We ran transition-state theory on r2SCAN+rVV10 on the reaction Hf(NEtMe)4 → Hf(NEtMe)3* + NEtMe* (Hf(NEtMe)4 = tetrakis(ethylmethylamido)hafnium) on Ru(0001), with a full layer of H in fcc hollows (1.01 nm² cell, gas at 10 Pa) (remark: this method missed its lab check on sticking probabilities; a lower path may exist; another reaction may be faster; crowded by its periodic images; the product can fall back, so it assumes a further step that takes 1 s; with estimated vibrations) and found that its log10 of net reaction events per site per second at 150 °C, disregarding competing reactions is -7.9, its log10 of net reaction events per site per second at 250 °C, disregarding competing reactions is -9.5, its log10 of net reaction events per site per second at 350 °C, disregarding competing reactions is -10.6 and its log10 of net reaction events per site per second at 450 °C, disregarding competing reactions is -11.4.